DFT results

We ran HSE06 hybrid DFT on substitutional nitrogen on the oxygen site neighboring substitutional aluminum on the lanthanum site in A-La2O3 (charge +2, spin 1/2, on the O site with 4 La at a mean 2.39 Å, about C1 symmetry, nucleus: La with 6 O at 2.31 to 2.70 Å and 1 N at 2.65 Å, 2.65 Å from the atom with the most spin) (remark: the isotropic part lacks core polarization) and found that its smallest-magnitude principal value of the ¹³⁹La hyperfine tensor is 1.21 MHz, its principal ¹³⁹La hyperfine coupling of second-largest magnitude is -9.04 MHz and its ¹³⁹La A-tensor principal component (largest in magnitude) is -10.2 MHz.